Simulation summary

Calculations on monolayer PbFI stacked on monolayer Bi$_2$Te$_3$ with HSE06 with a spin-orbit shift yield a computed bandgap of Bi$_2$Te$_3$ of 0.439 eV and a computed bandgap of PbFI of 2.692 eV. With HSE06 with a spin-orbit shift, we obtain for monolayer PbI$_2$ stacked on monolayer ZrNBr a computed bandgap of ZrNBr of 2.579 eV and a computed bandgap of PbI$_2$ of 2.450 eV. Calculations on PtTeSe on Bi2Te2Se with HSE06 with a spin-orbit shift yield a computed bandgap of Bi$_2$Te$_2$Se of 0.506 eV and a computed bandgap of PtTeSe of 1.131 eV. With HSE06 with a spin-orbit shift, we obtain for BiTeBr on In2Se3-down (remark: unreliable, as it has next to no gap) a computed bandgap of In$_2$Se$_3$-down of 1.504 eV and a computed bandgap of BiTeBr of 1.226 eV.